Computed values

| Compound | Symmetry | System | Functional | Result |
|---|---|---|---|---|
| WCoB | Pnma | (001) surface, no spin | r2SCAN | WF 4.7 eV |
| Ca2Hf7O16 | P-31c | - | r2SCAN | E_form -3.7 eV/atom |